First-principles data

Ga2Ge2Lu (I4/mmm, #139) | BEEF-vdW (remark: doubtful: it includes the strain energy of another functional's geometry) | formation energy from the elements: -0.1 eV per atom
AgInGeSe4 (I-4) | PET-OMat-S (machine-learned potential) | formation energy from the elements: -0.4 eV per atom
Bi3Ga5PSb (Imm2, #44) | LAK (remark: doubtful: it includes the strain energy of another functional's geometry) | formation energy from the elements: -0.1 eV per atom
BaCaO5Sr3 (Cm, #8) | hybrid DFT (HSE06) | formation energy from the elements: -2.7 eV per atom
Br3Cl3K2Te (Cm, #8) | MACE-MPA-0 (machine-learned potential) | formation energy from the elements: -1.3 eV per atom
AlGa3O8Zn2 (R-3m, #166) | r²SCAN+D3(BJ)-ATM | formation energy from the elements: -2.3 eV per atom
AlAs4BGa2 (P-42m, #111) | DFT (LDA) | formation energy from the elements: -0.2 eV per atom
Cd5S2Se2Te (R3m, #160) | r²SCAN+D3(BJ) | formation energy from the elements: -0.7 eV per atom
BeHg3Se2Te2 (Cmm2, #35) | hybrid DFT (HSE06) (remark: doubtful: it includes the strain energy of another functional's geometry) | formation energy from the elements: -0.3 eV per atom
NiO4Ta (I-4m2, #119) | r²SCAN+rVV10 (remark: doubtful: a missing or small moment may come from starting with too little spin, or none) | formation energy from the elements: -2.1 eV per atom
Br2CaCl2Rb2 (I4/mmm, #139) | mBEEF | formation energy from the elements: -2.4 eV per atom
SrLa2TiO6 (C2/m) | hybrid DFT (HSE06) | formation energy from the elements: -3.3 eV per atom
CaClNaSe (R3m, #160) | MS2 | formation energy from the elements: -1.9 eV per atom
kesterite-type Cu2GeMnS4 | hybrid DFT (HSE06) | formation energy from the elements: -0.6 eV per atom
Co2Si3 (P-3m1, #164) | DFT-PBEsol | formation energy from the elements: -0.6 eV per atom
AlScZr (P4/nmm, #129) | hybrid DFT (HSE06) | formation energy from the elements: -0.3 eV per atom